compound & space group & system & functional & remark & ΔE$_{b}$ for hole capture, q = +2 (classical, from potential energy curves along the configuration coordinate) [eV] & Marcus barrier height for hole trapping at the defect with charge +2 [eV] \\
\hline
monoclinic HfO$_{2}$ & P2$_{1}$/c & interstitial iron, spin state with total moment 3 μB for defect charge +3 and 4 μB for defect charge +2 & HSE06 & a lower electronic state was found; the host also self-traps holes; such barriers missed their lab check, and real ones can be far lower & 0.05 & 0.03 \\